| Crystal | Space group | Case | Functional | Remark | Result |
|---|---|---|---|---|---|
| Y3NiSn5 | P31m | In substituting for Sn (9-fold site), 1 in 15 | r²SCAN+SOC | - | density of states within about 0.4 eV of the Fermi level 0.564 states/eV per atom |
| CrNi14Cu | P4/mmm | neutral N interstitial, 32-atom cell | r²SCAN-L | - | density of states within about 0.4 eV of the Fermi level 1.294 states/eV per atom; spin polarisation near the Fermi level -40.60 %; net spin moment of the cell 17.11 μB; largest spin moment on one atom 2.142 μB |
| Sn3Ge2Si | Pmm2, no. 25 | P substituting for Si (site 1 of 2), 1 in every 4 substituted | LDA | - | density of states within about 0.4 eV of the Fermi level 0.138 states/eV per atom |
| Pt5AlSi | P4/mmm, no. 123 | Zn substituting for Al, 1 in every 4 substituted | r²SCAN+SOC | - | density of states within about 0.4 eV of the Fermi level 0.473 states/eV per atom |
| Ta2WSe4Te2 | P3m1 | neutral Te vacancy (site 2 of 2), 36-atom cell | r2SCAN | doubtful: the cells may differ in a second way, such as a distortion that only some of them made, so their differences needn't come from the stated change | density of states within about 0.4 eV of the Fermi level 0.471 states/eV per atom |
| Ga8N3P3Sb2 | Cm | - | r²SCAN+rVV10 | - | density of states within about 0.4 eV of the Fermi level 0.087 states/eV per atom |
| Sr2Mg3Ag2 | C2/m | - | r2SCAN | - | density of states within about 0.4 eV of the Fermi level 0.510 states/eV per atom |
| V2W3C2N3 | P3m1, no. 156 | Mo substituting for W (site 3 of 3), 1 in every 12 substituted | HSE06 | - | density of states within about 0.4 eV of the Fermi level 0.151 states/eV per atom |
| Ta2V2GeSi | P4mm, no. 99 | Al substituting for Ge, 1 in every 4 substituted | SOGGA | - | density of states within about 0.4 eV of the Fermi level 0.536 states/eV per atom |
| Ni8In2Bi | P4/mmm, no. 123 | - | r2SCAN | - | density of states within about 0.4 eV of the Fermi level 0.906 states/eV per atom |
| In5Sn2Bi4 | P2/m, no. 10 | neutral vacancy on the In sublattice (site 3 of 3), 33-atom host supercell | PBEsol+D3(BJ) | - | density of states within about 0.4 eV of the Fermi level 0.497 states/eV per atom |
| Hf3Zr2S8Te2 | P-3m1, no. 164 | - | r²SCAN+D3(BJ) | - | density of states within about 0.4 eV of the Fermi level 0.224 states/eV per atom |
| LaNpAu4Ge4 | Cmmm, no. 65 | - | r²SCAN-L | - | density of states within about 0.4 eV of the Fermi level 1.108 states/eV per atom |
| YMgZn11 | P1, no. 1 | closely spaced dopants | r2SCAN | - | density of states within about 0.4 eV of the Fermi level 0.227 states/eV per atom |
| Ta2NbRu | Fm-3m, no. 225 | neutral vacancy on the Ru sublattice, 32-atom host supercell | PBEsol | - | density of states within about 0.4 eV of the Fermi level 0.768 states/eV per atom |
| Ta2MoSe4Te2 | P3m1, no. 156 | - | optB88-vdW | - | density of states within about 0.4 eV of the Fermi level 0.599 states/eV per atom |
| AuCu2 | I4/mmm, no. 139 | Ag substituting for Au, 6.25% Ag doping | r2SCAN | - | density of states within about 0.4 eV of the Fermi level 0.298 states/eV per atom |
| La8SiSb5Bi2 | I-42d, no. 122 | far configuration | r²SCAN+rVV10 | - | density of states within about 0.4 eV of the Fermi level 0.465 states/eV per atom |
| PtCu5 | Cm | - | HISS | - | density of states within about 0.4 eV of the Fermi level 0.247 states/eV per atom |
| BaZn2Bi2 | I4/mmm, no. 139 | P substituting for Bi, 25% P doping | optB88-vdW | doubtful | density of states within about 0.4 eV of the Fermi level 0.294 states/eV per atom |
| TaSn4S7Se3 | P3m1 | neutral S interstitial, 45-atom cell | r²SCAN+D3(BJ)-ATM | - | density of states within about 0.4 eV of the Fermi level 0.161 states/eV per atom |
| LaPd4Zn8 | C2/m, no. 12 | Ni substituting for Zn (14-fold site), 1 in every 16 substituted | r2SCAN | - | density of states within about 0.4 eV of the Fermi level 0.424 states/eV per atom |
| NiAg2Cu5 | Pmmm, no. 47 | neutral vacancy on the Ni sublattice, 32-atom host supercell | PBEsol | - | density of states within about 0.4 eV of the Fermi level 0.415 states/eV per atom |
| Ta2Si | I4/mcm, no. 140 | - | PBEsol | - | density of states within about 0.4 eV of the Fermi level 0.594 states/eV per atom |
| MoCu5 | R-3c | neutral Cu vacancy (next to 9 Cu and 3 Mo), 36-atom cell | HISS | - | density of states within about 0.4 eV of the Fermi level 0.472 states/eV per atom |
| Ni6AuAg3Sn2 | P3m1 | - | LAK | doubtful | density of states within about 0.4 eV of the Fermi level 0.752 states/eV per atom |
| ScNiCuSn | F-43m, no. 216 | - | r2SCAN | - | density of states within about 0.4 eV of the Fermi level 0.385 states/eV per atom |
| La2Pd3TiGe4 | C222 | Cd substituting for Pd (5-fold site), 1 in 9 | PBEsol | - | density of states within about 0.4 eV of the Fermi level 0.480 states/eV per atom |
| V2S3 | P-1, no. 2 | Cl substituting for S (site 2 of 3), 1 in every 18 substituted | r2SCAN | - | density of states within about 0.4 eV of the Fermi level 0.415 states/eV per atom; spin polarisation near the Fermi level 94.57 %; net spin moment of the cell 25 μB; largest spin moment on one atom 2.040 μB |
| Mg7In2Ga | P3m1, no. 156 | neutral vacancy on the Mg sublattice (next to 4 In and 6 Mg), 70-atom host supercell | AM05 | - | density of states within about 0.4 eV of the Fermi level 0.372 states/eV per atom |
| TaAsSe | Immm, no. 71 | - | HSE06 | - | density of states within about 0.4 eV of the Fermi level 0.311 states/eV per atom |
| CaAu6Zn6 | C2/m | neutral Zn vacancy (site 2 of 2), 26-atom cell | PBEsol | - | density of states within about 0.4 eV of the Fermi level 0.302 states/eV per atom |